wurtzite GaAs in P6₃mc, -3% (112̄0) biaxial strain
functional: rMGGAC
remark: doubtful: the run may have ended in a false, metastable or unconverged electronic or spin state
calculated band gap: 1.4 eV
measured: unstrained GaAs (phase not stated): band gap = 1.42 eV (298 K, direct, high purity)